Computed values

Task: estimate the a collision-limit estimate on ωB97M(2)//PBE0-D3(BJ) result for the gas-phase reaction Ta(NtBu)(OEt)3 → Ta(NtBu)(OEt)2 + OEt (remark: not checked against measurements).
Answer: log10 of an upper bound on the high-pressure rate constant in s⁻¹ (200 °C) -31.1, log10 of an upper bound on the high-pressure rate constant in s⁻¹ (300 °C) -21.9 and log10 of an upper bound on the high-pressure rate constant in s⁻¹ (400 °C) -15.5

Q: What does a collision-limit estimate on r²SCAN-D4//PBE0-D3(BJ) give for the gas-phase reaction CoCp(CO)(N2) → CoCp(N2) + CO (remark: not checked against measurements; a ground state's spin is unsure)?
A: The log10 of an upper bound on the high-pressure rate constant in s⁻¹ (200 °C) is -0.3, the log10 of an upper bound on the high-pressure rate constant in s⁻¹ (300 °C) is 3.0 and the log10 of an upper bound on the high-pressure rate constant in s⁻¹ (400 °C) is 5.3.

Task: estimate the a collision-limit estimate on ωB97M(2)//PBE0-D3(BJ) result for the gas-phase reaction HfFCl3 → HfCl3 + F (remark: not checked against measurements).
Answer: log10 of an upper bound on the high-pressure rate constant in s⁻¹ (200 °C) -55.4, log10 of an upper bound on the high-pressure rate constant in s⁻¹ (300 °C) -42.8 and log10 of an upper bound on the high-pressure rate constant in s⁻¹ (400 °C) -34.0

Task: estimate the a collision-limit estimate on CCSD(T)//PBE0-D3(BJ) result for the gas-phase reaction [In(OEt)]2 → 2 In(OEt) (remark: not checked against measurements).
Answer: log10 of an upper bound on the high-pressure rate constant in s⁻¹ (200 °C) 1.2, log10 of an upper bound on the high-pressure rate constant in s⁻¹ (300 °C) 4.3 and log10 of an upper bound on the high-pressure rate constant in s⁻¹ (400 °C) 6.4

Task: estimate the a collision-limit estimate on PBE0-D3(BJ) result for the gas-phase reaction TaF5 → TaF4 + F (remark: not checked against measurements).
Answer: log10 of an upper bound on the high-pressure rate constant in s⁻¹ (200 °C) -44.6, log10 of an upper bound on the high-pressure rate constant in s⁻¹ (300 °C) -33.7 and log10 of an upper bound on the high-pressure rate constant in s⁻¹ (400 °C) -26.0

Task: estimate the a collision-limit estimate on ωB97M-V//PBE0-D3(BJ) result for the gas-phase reaction Cu(hfac)(C2Me2) → Cu(hfac) + butyne (C2Me2: 2-butyne, butyne: 2-butyne, hfac: hexafluoroacetylacetonato) (remark: not checked against measurements).
Answer: log10 of an upper bound on the high-pressure rate constant in s⁻¹ (200 °C) 1.1, log10 of an upper bound on the high-pressure rate constant in s⁻¹ (300 °C) 4.2 and log10 of an upper bound on the high-pressure rate constant in s⁻¹ (400 °C) 6.3

Task: estimate the a collision-limit estimate on CCSD(T)//PBE0-D3(BJ) result for the gas-phase reaction TiCl2(OiPr)2 → TiCl2(OiPr) + OiPr (remark: not checked against measurements).
Answer: log10 of an upper bound on the high-pressure rate constant in s⁻¹ (200 °C) -25.9, log10 of an upper bound on the high-pressure rate constant in s⁻¹ (300 °C) -17.8 and log10 of an upper bound on the high-pressure rate constant in s⁻¹ (400 °C) -12.1

Task: estimate the a collision-limit estimate on r²SCAN-D4//PBE0-D3(BJ) result for the gas-phase reaction Si(NMe2)3(OMe) → Si(NMe2)3 + OMe (remark: not checked against measurements).
Answer: log10 of an upper bound on the high-pressure rate constant in s⁻¹ (200 °C) -31.6, log10 of an upper bound on the high-pressure rate constant in s⁻¹ (300 °C) -22.7 and log10 of an upper bound on the high-pressure rate constant in s⁻¹ (400 °C) -16.4

Task: estimate the a collision-limit estimate on r²SCAN-D4//PBE0-D3(BJ) result for the gas-phase reaction B(vinyl)Cl2 → BCl2 + vinyl (remark: not checked against measurements).
Answer: log10 of an upper bound on the high-pressure rate constant in s⁻¹ (200 °C) -30.6, log10 of an upper bound on the high-pressure rate constant in s⁻¹ (300 °C) -21.9 and log10 of an upper bound on the high-pressure rate constant in s⁻¹ (400 °C) -15.8

Q: What does a collision-limit estimate on PBE0-D3(BJ) give for the gas-phase reaction Zr(allyl)(NMe2)3 → Zr(NMe2)3 + allyl (remark: not checked against measurements)?
A: The log10 of an upper bound on the high-pressure rate constant in s⁻¹ (200 °C) is -9.4, the log10 of an upper bound on the high-pressure rate constant in s⁻¹ (300 °C) is -4.5 and the log10 of an upper bound on the high-pressure rate constant in s⁻¹ (400 °C) is -1.1.

Q: What does a collision-limit estimate on CCSD(T)//PBE0-D3(BJ) give for the gas-phase reaction AlH3(NEtMe2) → AlH2(NEtMe2) + H (remark: not checked against measurements)?
A: The log10 of an upper bound on the high-pressure rate constant in s⁻¹ (200 °C) is -24.0, the log10 of an upper bound on the high-pressure rate constant in s⁻¹ (300 °C) is -16.9 and the log10 of an upper bound on the high-pressure rate constant in s⁻¹ (400 °C) is -11.9.

Task: estimate the a collision-limit estimate on ωB97M-V//PBE0-D3(BJ) result for the gas-phase reaction AuCl(NMe3) → AuCl + NMe3 (remark: not checked against measurements).
Answer: log10 of an upper bound on the high-pressure rate constant in s⁻¹ (200 °C) -3.2, log10 of an upper bound on the high-pressure rate constant in s⁻¹ (300 °C) 0.5 and log10 of an upper bound on the high-pressure rate constant in s⁻¹ (400 °C) 3.1

Task: estimate the a collision-limit estimate on ωB97M-V//PBE0-D3(BJ) result for the gas-phase reaction InCl2(acac) → InCl(acac) + Cl (acac: acetylacetonato) (remark: not checked against measurements).
Answer: log10 of an upper bound on the high-pressure rate constant in s⁻¹ (200 °C) -25.9, log10 of an upper bound on the high-pressure rate constant in s⁻¹ (300 °C) -18.3 and log10 of an upper bound on the high-pressure rate constant in s⁻¹ (400 °C) -13.0

Task: estimate the a collision-limit estimate on PBE0-D3(BJ) result for the gas-phase reaction SnF4(thf) → SnF4 + THF (thf: tetrahydrofuran) (remark: not checked against measurements).
Answer: log10 of an upper bound on the high-pressure rate constant in s⁻¹ (200 °C) 7.7, log10 of an upper bound on the high-pressure rate constant in s⁻¹ (300 °C) 9.4 and log10 of an upper bound on the high-pressure rate constant in s⁻¹ (400 °C) 10.7

Q: What does a collision-limit estimate on CCSD(T)//PBE0-D3(BJ) give for the gas-phase reaction PH2(OtBu) → PH2 + OtBu (remark: not checked against measurements)?
A: The log10 of an upper bound on the high-pressure rate constant in s⁻¹ (200 °C) is -17.5, the log10 of an upper bound on the high-pressure rate constant in s⁻¹ (300 °C) is -11.1 and the log10 of an upper bound on the high-pressure rate constant in s⁻¹ (400 °C) is -6.7.

Task: estimate the a collision-limit estimate on PBE0-D3(BJ) result for the gas-phase reaction ScI → Sc + I (remark: not checked against measurements; a ground state's spin is unsure).
Answer: log10 of an upper bound on the high-pressure rate constant in s⁻¹ (200 °C) -18.5, log10 of an upper bound on the high-pressure rate constant in s⁻¹ (300 °C) -12.6 and log10 of an upper bound on the high-pressure rate constant in s⁻¹ (400 °C) -8.5

Task: estimate the a collision-limit estimate on r²SCAN-D4//PBE0-D3(BJ) result for the gas-phase reaction [Mg(SiMe3)2]2 → 2 Mg(SiMe3)2 (remark: not checked against measurements).
Answer: log10 of an upper bound on the high-pressure rate constant in s⁻¹ (200 °C) 9.6, log10 of an upper bound on the high-pressure rate constant in s⁻¹ (300 °C) 11.4 and log10 of an upper bound on the high-pressure rate constant in s⁻¹ (400 °C) 12.6

Q: What does a collision-limit estimate on r²SCAN-D4//PBE0-D3(BJ) give for the gas-phase reaction BH2Me → BHMe + H (remark: not checked against measurements)?
A: The log10 of an upper bound on the high-pressure rate constant in s⁻¹ (200 °C) is -29.1, the log10 of an upper bound on the high-pressure rate constant in s⁻¹ (300 °C) is -21.1 and the log10 of an upper bound on the high-pressure rate constant in s⁻¹ (400 °C) is -15.4.

Task: estimate the a collision-limit estimate on ωB97M(2)//PBE0-D3(BJ) result for the gas-phase reaction HfBr → Hf + Br (remark: not checked against measurements; spin-orbit coupling is treated only roughly).
Answer: log10 of an upper bound on the high-pressure rate constant in s⁻¹ (200 °C) -29.7, log10 of an upper bound on the high-pressure rate constant in s⁻¹ (300 °C) -22.0 and log10 of an upper bound on the high-pressure rate constant in s⁻¹ (400 °C) -16.6

Q: What does a collision-limit estimate on ωB97M(2)//PBE0-D3(BJ) give for the gas-phase reaction YCp2(NMe2) → YCp2 + NMe2 (remark: not checked against measurements)?
A: The log10 of an upper bound on the high-pressure rate constant in s⁻¹ (200 °C) is -18.7, the log10 of an upper bound on the high-pressure rate constant in s⁻¹ (300 °C) is -11.9 and the log10 of an upper bound on the high-pressure rate constant in s⁻¹ (400 °C) is -7.2.

Task: estimate the a collision-limit estimate on r²SCAN-D4//PBE0-D3(BJ) result for the gas-phase reaction [AlMe2(NEtMe)]2 → 2 AlMe2(NEtMe) (remark: not checked against measurements).
Answer: log10 of an upper bound on the high-pressure rate constant in s⁻¹ (200 °C) -3.3, log10 of an upper bound on the high-pressure rate constant in s⁻¹ (300 °C) 0.9 and log10 of an upper bound on the high-pressure rate constant in s⁻¹ (400 °C) 3.8

Task: estimate the a collision-limit estimate on ωB97M-V//PBE0-D3(BJ) result for the gas-phase reaction V(NH2)4 → V(NH2)3 + NH2 (remark: not checked against measurements).
Answer: log10 of an upper bound on the high-pressure rate constant in s⁻¹ (200 °C) -14.6, log10 of an upper bound on the high-pressure rate constant in s⁻¹ (300 °C) -8.7 and log10 of an upper bound on the high-pressure rate constant in s⁻¹ (400 °C) -4.5

Task: estimate the a collision-limit estimate on ωB97M-V//PBE0-D3(BJ) result for the gas-phase reaction Ta(NtBu)(NMe2)3 → Ta(NtBu)(NMe2)2 + NMe2 (remark: not checked against measurements).
Answer: log10 of an upper bound on the high-pressure rate constant in s⁻¹ (200 °C) -21.1, log10 of an upper bound on the high-pressure rate constant in s⁻¹ (300 °C) -13.8 and log10 of an upper bound on the high-pressure rate constant in s⁻¹ (400 °C) -8.7

Task: estimate the a collision-limit estimate on ωB97M-V//PBE0-D3(BJ) result for the gas-phase reaction GeCl3(OMe) → GeCl3 + OMe (remark: not checked against measurements).
Answer: log10 of an upper bound on the high-pressure rate constant in s⁻¹ (200 °C) -19.5, log10 of an upper bound on the high-pressure rate constant in s⁻¹ (300 °C) -12.8 and log10 of an upper bound on the high-pressure rate constant in s⁻¹ (400 °C) -8.1